DFT results

DD-r²SCAN run on zircon-type HfSiO4, Sb substitutional on Hf, N↑ − N↓ equivalent to 1 μB at q = -4 and 0 μB at q = -5 (remark: one charge is never the lowest (negative U); it has rearranged away from the named sites; an unsure charge correction; such barriers missed their lab check, and real ones can be far lower) finished: classical electron-capture energy barrier from the crossing of the configuration-coordinate curves, initial charge -4 = 0.00 eV, ΔE_b for e⁻ capture (Marcus), initial charge state -4 = 0.00 eV
DFT-r2SCAN run on amorphous oxide with a metal composition of In:Ga:Zn = 3:2:1, O atom (bonded to 1 In, 1 Ga and 1 Zn at 1.84 to 2.06 Å), quenched, defect-free, sample ID 8 (remark: such values missed their lab check; a learned potential made the glass) finished: ¹⁷O quadrupole coupling constant (C_Q) = -3.13 MHz, EFG asymmetry parameter η = 0.68
rev-vdW-DF2//r²SCAN+rVV10 run on bare GaAs(111)B surface in its (2×2) phase, neutral Te atom on As's site, 1.66 nm² supercell (remark: r2SCAN+rVV10 missed its lab check) finished: E_seg, L5 → adatom position (negative if favorable) = -0.20 eV, segregation energy E(threefold top-layer site) − E(atomic layer 5) = -0.51 eV, segregation energy E_seg in the third atomic layer relative to the fifth (negative if favourable) = 0.03 eV
DFT-r2SCAN run on ZrB2 in P6/mmm, #191, La substitutional on Zr (remark: not checked against measurements; may not be converged with the cell's size) finished: heat of solution of lanthanum (references: bulk La and bulk Zr) = 4.29 eV